Computed values

ThPb in No. 141 | DFT-r2SCAN | electrons per atom (filled shells, Pb 6p) 2.6 | band centre from the Fermi level (filled shells, Pb 6p) -2.30 eV
KTlHgSe$_{2}$ in No. 49 | r²SCAN+rVV10 | mean Bader basin volume (K) 24.0 Å³ | mean Bader basin volume (Tl) 36.8 Å³ | mean Bader basin volume (Hg) 35.7 Å³ | mean Bader basin volume (Se) 42.2 Å³
one-dimensional long-period superstructure PdCu$_{3}$ in No. 123 | DFT-r2SCAN | nearest neighbours (Cu–Cu) 2.59 Å | nearest neighbours (Pd–Cu) 2.59 Å
MgNi6Ga5 in Cmmm | DFT-r2SCAN | permittivity at 633 nm (ε1) -1.0 | permittivity at 633 nm (ε2) 9.5
SrAgScTe$_{3}$ in No. 62 | DFT-HSE06 | calculated least direct gap 1.14 eV | calculated band gap with spin-orbit coupling 0.95 eV | calculated least direct gap with spin-orbit coupling 0.95 eV
C$_{10}$H$_{16}$N$_{2}$S$_{4}$ in No. 2 | r²SCAN+rVV10 | hole mass (at 13° from c) 17 m_e | hole mass (at 14° from a) 29 m_e
Y$_{6}$MgRu$_{5}$ in No. 71 | DFT-r2SCAN | absorption of a small sphere in water (400 to 700 nm) 19 μm²/μm³ | absorption of a small sphere in water (700 to 1350 nm) 6.2 μm²/μm³
Sc$_{4}$CuIn$_{3}$ in No. 123 | DFT-r2SCAN | mean interband ε2 from 800 to 2500 nm 26